Calculated properties

* Li₂GeVO₅ [P4/nmm, #129]: r²SCAN (remark: the magnetic order is undecided) net moment 0.00 μB/atom
* FeCoBe₂ [P4/mmm, #123]: r²SCAN net moment 0.00 μB/atom
* CaCu₂Zn₉ [I4₁/amd, #141]: r²SCAN net moment 0.00 μB/atom
* Ti4GaC2 [R-3m]: r²SCAN net moment 0.00 μB/atom
* Cd5Te4Se [R3m]: r2SCAN+rVV10 net moment 0.00 μB/atom
* Na₂ZnS₂ [Ibam, #72]: r²SCAN net moment 0.00 μB/atom
* AlGeS [Cmcm, #63]: r²SCAN net moment 0.00 μB/atom
* GeSe [Cmcm, #63]: r2SCAN+rVV10 net moment 0.00 μB/atom
* VP₂ [C2/m, #12]: r²SCAN net moment 0.00 μB/atom
* RbCuO₂ [Cmcm, #63]: r2SCAN+U net moment 0.00 μB/atom
* α-MoSi2 [I4/mmm]: r²SCAN net moment 0.00 μB/atom
* La₅Sb₄S [I4/m, #87]: r²SCAN net moment 0.00 μB/atom
* Bi₂SeS₂ [Pnma, #62]: rev-vdW-DF2 net moment 0.00 μB/atom
* CaFe₄Al₈ [I4/mmm, #139]: r²SCAN net moment 0.61 μB/atom
* LaMoO₃ [Pnma, #62]: HSE06 net moment 0.00 μB/atom
* BaFe₂O₄ [Cmc2₁, #36]: HSE06 net moment 0.00 μB/atom